Crystal & Case & Theory & Remark & log10 of the uptake rate on TaN(100) over that on SiOCH at 250 °C & log10 of the uptake rate on TaN(100) over that on SiOCH at 350 °C \\
\hline
bare cubic TaN(100), distorted versus methylated amorphous SiO2 (a model of SiOCH), with 2.8 Si-CH3 and 1.4 OH per nm² & initial uptake of bis(ethylcyclopentadienyl)ruthenium with no inhibitor, precursor at 10 Pa & transition-state theory on optB88-vdW//r²SCAN+rVV10 (no better than guessing on published processes) & r2SCAN+rVV10 missed its lab check on sticking probabilities; first steps on ideal surfaces, not a film's selectivity; one patch of a glass that a learned potential made; the slab may have a lower form; this approach missed its lab check on selectivity; uptake on SiOCH may be too high; uptake on TaN(100) may be too high & 11.5 & 8.9 \\